{"formula": "AlEt3 adsorbed on Mo(110), with half a layer of O in threefold hollows (2×1)", "case": "coverage 0.89 per nm², intact", "xc": "r2SCAN+rVV10", "remark": "at best metastable, as a reacted form is lower in r2SCAN+rVV10", "sum of the net atomic Bader charges over the adsorbate [e]": 0.27, "adsorbate-induced work-function shift, Δφ [eV]": -0.52}
{"formula": "gas-phase reaction Nb3F15 → 3 NbF5", "xc": "r2SCAN+rVV10//PBE0-D3(BJ)", "remark": "not checked against measurements", "298 K dissociation enthalpy [kJ mol⁻¹]": 188.5}
{"formula": "gas-phase reaction YCl2(OH) → YCl2 + OH", "xc": "CCSD(T)//PBE0-D3(BJ)", "remark": "not checked against measurements", "DH_298 (bond dissociation enthalpy) [kJ mol⁻¹]": 542.1}
{"formula": "a-InGaZnO₄ model prepared by cooling at 3 K/ps", "case": "Zn atom (bonded to 4 O; 3.93 Å from the defect) at an O vacancy (charge +2; the missing O was bonded to 3 In; nearest metals In at 2.2 Å, In at 2.3 Å, In at 2.4 Å, Zn at 2.8 Å and Ga at 3.4 Å)", "xc": "LAK on r2SCAN geometries", "remark": "such values missed their lab check; a learned potential made the glass; includes a lasting rearrangement of the glass", "⁶⁷Zn NQCC (C_Q) [MHz]": 26.0}
{"formula": "individual Ir atom on the (111) surface of Cu", "xc": "transition-state theory on RPBE with r2SCAN+rVV10's prefactor", "remark": "the same calculation in r2SCAN+rVV10 missed its lab check on barriers", "hop frequency per pathway in the easiest direction at 25 °C [s⁻¹]": 8e+10}
{"formula": "AB-type thermal ALD process (A = RhCl₃, B = SiH₄) for RhSi on Si-terminated RhSi(011) in the MnP structure (lattice constants b < a < c)", "case": "doses: 10 Pa for 2 s then 100 Pa for 10 s, with 5 s purges", "xc": "a mean-field microkinetic model on optB88-vdW//rev-vdW-DF2 (worse than guessing on published processes)", "remark": "this model missed its lab check; growth from the precursor alone may be false; some by-products' volatility is assumed; saturation is unsure, as dense layers rebuild the surface; self-limited growth; the amount may depend on the film's assumed reach", "net Rh deposition per ALD cycle at 100 °C [atoms/nm²]": 2.9, "net Si deposition per ALD cycle at 100 °C [atoms/nm²]": 3.4}
{"formula": "ilmenite-type CdSnO3", "case": "stress-free, space group R-3", "xc": "HSE06 on r2SCAN+rVV10 geometries", "remark": "not checked against measurements; the ilmenite-type cell's phonons weren't tested", "computed VBM–CBM gap [eV]": 2.87}
{"formula": "gaseous BF", "case": "name: boron monofluoride", "xc": "ωB97M-V//ωB97X-D3(BJ)", "VIE [eV]": 11.16, "AIE [eV]": 11.09}
{"formula": "gas-phase reaction RhCp(chd) → Rh(chd) + Cp", "case": "chd: 1,3-cyclohexadiene", "xc": "r2SCAN-D4//PBE0-D3(BJ)", "remark": "not checked against measurements; a structure keeps a stray imaginary mode", "DH_298 (bond dissociation enthalpy) [kJ mol⁻¹]": 443.7}
{"formula": "aqueous conversion of [Pb(OH)(H2O)4]⁺ (roughly square pyramidal, singlet) to [Pb(OH)(H2O)]⁺ (bent, singlet)", "case": "balanced by liquid water", "xc": "r2SCAN-D4/SMD//B3LYP-D4 with no outer waters", "remark": "not checked against measurements", "standard-state Gibbs free energy change (25 °C) [kJ mol⁻¹]": 8.5}
{"formula": "transition state of the gas-phase abstraction Ir(MeCp)(chd) + O → Ir(cyclo[C(CH2)CHCHCHCH])(chd) + OH", "case": "triplet path; chd: 1,3-cyclohexadiene", "xc": "ωB97X-D3(BJ)", "interatomic distance R(C-H) of the cleaving bond [Å]": 1.21, "C-H Mayer bond order (breaking bond)": 0.69, "distance between the O and H atoms of the bond being made [Å]": 1.34, "O–H Mayer bond order (forming bond)": 0.34}
{"formula": "OH-terminated SiO₂(101) (α-cristobalite, single silanols, 4.9 OH nm⁻²)", "case": "etch step (*O)HfF3 + HF(g) + H2O(g) → *OH + HfF4(g) + H2O(g) (HF breaking the last Hf-O back bond, with H2O as the proton's relay; once the site has reacted with 2 HF; Hf in place of the reacting Si atom; the site also has a dative bond to *OH), 1.63 nm² cell", "xc": "rev-vdW-DF2//r2SCAN+rVV10", "remark": "not checked against measurements; a lower adsorbed state, with the proton already passed, may exist; the reference surface relaxed to a lower form", "combined adsorption energy E_ads of both molecules in the pre-reaction complex (negative if favourable) [eV]": -1.36}
{"formula": "amorphous indium gallium zinc oxide with an atomic ratio of In:Ga:Zn = 2:1:3", "case": "In atom (bonded to 6 O; 3.04 Å from the defect) at an O vacancy holding two H (charge 0; as two H on metals; the missing O was bonded to 1 In and 2 Zn; nearest metals Zn at 2.2 Å, In at 2.2 Å, Zn at 2.4 Å, In at 2.9 Å and Zn at 3.2 Å)", "xc": "HSE06 on r2SCAN geometries", "remark": "such values missed their lab check, which had only other elements; a learned potential made the glass", "C_Q(¹¹⁵In) [MHz]": -259}
{"formula": "EtSH adsorbed on bare TiN(100)", "case": "coverage 0.86 per nm², intact", "xc": "r2SCAN+rVV10", "remark": "this method missed its lab check", "binding energy to the surface (negative if bound) [eV]": -0.85}
{"formula": "aluminum-doped HfO₂ in the polar Pca2_1 phase, Al on 6.25% of cation sites with compensating V_O on 1.56% of O sites", "case": "clamped to the polar phase's (001) plane at +2% biaxial strain, in its own lowest orientation, one quasi-random Hf30Al2O63 cell", "xc": "r2SCAN+rVV10", "effective coordination number (ECN) of Al": 5.0, "d_mean(Al), bond length [Å]": 1.909, "effective coordination number (ECN) of Hf": 6.4, "d_mean(Hf), bond length [Å]": 2.127, "effective coordination number (ECN) of O": 3.2, "d_mean(O), bond length [Å]": 2.111}
{"formula": "elementary step *Ti(CH₃CH(CH₃)O)3 → *Ti(CH₃CH(CH₃)O)2 + *CH₃CH(CH₃)O over the Al-terminated Al₃Ti (110) facet", "xc": "r2SCAN+rVV10//rev-vdW-DF2", "remark": "this method puts whole depositions too far uphill; may include the slab's own magnetism", "surface reaction energy ΔE, each adsorbate in its own cell [eV]": 0.41}
{"formula": "GaAl₇N₈", "sg": "Cm", "case": "phosphorus dopant on an aluminum site (PAl), an ordered alloy, on the 4b site with 4 N neighbours at a mean 1.89 Å", "xc": "r2SCAN with HSE06 band edges", "remark": "the host's gap may be too narrow", "ε(0/2+) − Ev [eV]": 4.01, "Ec − ε(0/2+) [eV]": 1.22, "ε(2-/0) − Ev [eV]": 4.76, "Ec − ε(2-/0) [eV]": 0.47}
{"formula": "wz-Zn₀.₆₇Mg₀.₃₃O with 6.25% of the O sites vacant and no compensating defects", "case": "stress-free, one quasi-random Zn32Mg16O45 cell", "xc": "hybrid DFT (HSE06)", "remark": "not checked against measurements", "static relative permittivity εr normal to c at constant strain": 8.15, "ε33^S (static)": 9.25}
{"formula": "decomposition of surface-bound CH₂C(C)CH₂ to surface-bound CH₂C(C)CH and hydrogen adatom on Ru(10-15)", "xc": "r2SCAN+rVV10//rev-vdW-DF2", "remark": "not checked against measurements", "surface reaction energy ΔE, each adsorbate in its own cell [eV]": 0.55}
{"formula": "wurtzite gallium nitride", "case": "tin-fluorine pair (Sn_Ga–Fᵢ), charge 0, atom: Sn with 1 F at 2.04 Å and 4 N at 2.06 to 2.10 Å, part of the defect", "xc": "DFT (r2SCAN)", "ground-state partial charge on tin from Bader analysis [e]": 2.11}
{"formula": "RuCp2 adsorbed on bare β-Si3N4(0001)", "case": "coverage 0.67 per nm², intact", "xc": "r2SCAN+rVV10", "remark": "partly dissociated, with a bond stretched by over 18%; the surface is metastable, as it has a lower form", "surface preparation energy (distortion to the adsorption geometry) [eV]": 1.99, "adsorbate distortion energy [eV]": 5.64, "adsorbate-slab interaction energy, excluding deformation energies [eV]": -10.20, "E_ads,nl (nonlocal dispersion part of the adsorption energy) [eV]": -0.72}
{"formula": "the reaction SiH2I* → SiH2* + I* on Si-terminated C49-TiSi2(021) (axes a < c < b)", "xc": "rev-vdW-DF2", "remark": "this method missed its lab check", "forward activation barrier from the adsorbed reactant [eV]": 0.34}
{"formula": "aqueous oxidation of the Si-Si bond of SiH3-SiH3 (a cluster model of silicon) by H2O2 with HF", "case": "3 further explicit waters, etchant at 1 mol/L, its parts already together, one-step oxidation", "xc": "DLPNO-CCSD(T)/CBS//B3LYP-D4 plus ωB97M-V/SMD solvation", "remark": "this method missed its lab check; the change with temperature is unreliable", "log₁₀(k_TST/s⁻¹) per bond (80 °C, [preassociated etchant] = 1 M)": -8.3}
{"formula": "NH₂⁺ + MoF₂ + 2e⁻ fragmentation channel of gas-phase MoF₂(NH₂) under electron impact", "xc": "CCSD(T)//ωB97X-D3(BJ)", "remark": "not checked against measurements", "thermodynamic threshold (T = 0 K) [eV]": 14.90}
{"formula": "the gas-phase ion-pair formation e⁻ + SbH2Cl → SbHCl⁺ + H⁻ + e⁻", "xc": "r2SCAN-D4//ωB97X-D3(BJ)", "remark": "not checked against measurements", "thermodynamic threshold (T = 0 K) [eV]": 10.51}
{"formula": "gas-phase reaction CoCp(CO) + B(OH)(OSiH3)2 → CoH(OB(OSiH3)2)Cp(CO)", "case": "second reactant: a molecular model of boron's hydroxyl; surface modeled: silica", "xc": "ωB97X-D3(BJ)", "entropy change from separated reactants to the transition state on the singlet potential energy surface at 298 K and 1 bar [J/(mol K)]": -198.9, "change in zero-point energy on going from the free reactants to the singlet transition state [kJ mol⁻¹]": -5.3}
{"formula": "Re(0001) with 1.0 Cl per nm² on its terrace", "case": "etch step *ReCl2 + *Cl → ReCl3(g) (the Re is an adatom, and takes Cl from the terrace), 1.05 nm² cell", "xc": "r2SCAN+rVV10", "ΔE_ZPE for the activation barrier [eV]": -0.01}
{"formula": "B-doped wurtzite GaN with B on 25% of cation sites", "case": "stress-free, one quasi-random Ga36B12N48 cell", "xc": "DFT (PBEsol)", "remark": "the same calculation in HSE06 missed its lab check", "computed VBM–CBM gap (counting any defect levels) [eV]": 2.49}
{"formula": "V_O in a stack of (010) m-HfO₂ between Pt(111) electrodes", "case": "4.5 Å from the electrode's outer plane at interface 2, in the monoclinic HfO2, at a site bonded to 3 Hf, 9.4×10¹³ per cm²", "xc": "hybrid DFT (HSE06)", "remark": "one site in one model; run without spin", "Bader electrons gained by the electrode from the defect": 0.91, "shortest distance between Hf atoms across the vacancy [Å]": 3.62}
{"formula": "aluminum nitride (AlN)", "sg": "P6₃mc", "case": "periodically ordered alloy containing 1 Sn_Al per 8 Al lattice sites, wurtzite structure, neutral Al7SnN8 cell of symmetry P3m1, in shear on (10-10) along [-12-10], other stresses relaxed", "xc": "RPBE", "remark": "not checked against measurements; earlier instabilities weren't tested", "ideal shear strength τ_max (first peak of true stress vs. strain) [GPa]": 15.9, "γ_eng at τ_peak [%]": 24.5, "solute-induced relative change in the ideal shear strength (ISS) of the host [%]": -11.4}
{"formula": "amorphous indium gallium zinc oxide with an atomic ratio of In:Ga:Zn = 3:1:2", "case": "Ga atom (bonded to 5 O at 1.87 to 1.97 Å), defect-free, quenched sample 6", "xc": "r2SCAN with semicore states", "remark": "such values missed their lab check; a learned potential made the glass", "⁷¹Ga quadrupole coupling constant (C_Q) [MHz]": 5.3}
{"formula": "the gas-phase ion-pair formation e⁻ + Nb(O)Me2 → Nb(O)Me⁺ + CH3⁻ + e⁻", "xc": "B2GP-PLYP-D3(BJ)//ωB97X-D3(BJ)", "remark": "not checked against measurements", "thermodynamic threshold (T = 0 K) [eV]": 10.25}